PET-OMat-S (machine-learned potential) predicts that BeP2(001) surface in P41212, tetragonal (17.0 Å film) has a specific surface energy of 0.73 J/m2.
r2SCAN predicts that the (010) surface of ZnSiO3 in Pnc2 (7.2 Å film) has a specific surface energy of 0.69 J/m2.